DFT results

[DFT-PBEsol] Hf-alloyed BaTiO3 perovskite with 3 Hf on the Ti sublattice per 8 formula units, monoclinic Cm, one special quasirandom structure, stress-free, pseudocubic axes a ≤ b ≤ c (remark: not checked against measurements; includes local shifts around the defects): mean polar displacement of Ti along a = 0.052 Å, mean polar displacement of Ti along b = 0.123 Å, mean polar displacement of Ti along c = 0.123 Å